Simulation summary

Task: estimate the r2SCAN result for a Br interstitial in Mo in Im-3m (HBr and H₂ partial pressures of 1 bar each, compound formation neglected) (remark: not checked against measurements; the small cell strains the interstitial, raising its energy).
Answer: log₁₀ solubility of Br (Br/host atomic ratio) at 100 °C -128.7, log₁₀ solubility of Br (Br/host atomic ratio) at 400 °C -73.3 and log₁₀ solubility of Br (Br/host atomic ratio) at 800 °C -47.5

Q: What does r2SCAN with HSE06 band edges give for Ge-site Zn in hexagonal GeO₂ (growth conditions chosen to minimise the dopant's formation energy, chemical potentials of -2.55 eV (Zn) and -3.08 eV (Ge) referenced to the elements) (remark: not checked against measurements)?
A: The formation energy (charge -2, Fermi level at VBM) is 10.44 eV.